## Au2Ag3 in I4/mmm, Ni substitutional on Ag (next to 4 Ag and 8 Au), 1 in 15
r2SCAN results
DOS near EF (about ±0.4 eV): 0.315 states/eV per atom

## Zr4WZn3 in P4/mmm, Al substitutional on Zn (next to 1 W, 5 Zn and 8 Zr), 1 in 12
HSE06 results
DOS near EF (about ±0.4 eV): 0.510 states/eV per atom